Simulation summary

r²SCAN molecular dynamics gives the recoil ejection of F from the surface of initially clean Ru(0001) with 1.3 F atoms added per nm² (kick along the outward normal to the F atom, which has 3 F-Ru bonds to the surface and is outermost, 0.76 nm² cell at 0 K, one trajectory after a recoil of 4.323 eV) (remark: the fragment may still share charge with the slab where its flight was stopped) a greatest force pulling the F back of 2.30 eV/Å, a rise of the F at the greatest force of 0.62 Å, an angle of its flight from the normal (as the F comes clear) of 0 degrees, a kinetic energy of its lateral motion (as the F comes clear) of 0.00 eV, a kinetic energy of the slab (as the F comes clear) of 0.04 eV and a largest displacement in the slab (as the F comes clear) of 0.05 Å.